Simulation summary

Compound, Space group, System, Method, γ_surf [J m-2]
monoclinic HfO2, P21/c, "(001) surface, 5.2 Å film", PET-OMAD-S (machine-learned potential), 1.39